N at the symmetric Σ11 (113)[1-10] tilt GB in face-centered cubic Ir, interstitial, 8.16 solute atoms/nm²; r²SCAN; shortest N-Ir distance: 1.90 Å; Bader charge of the N solute: -0.96 e; expansion normal to the boundary, relative to the clean one: 0.41 Å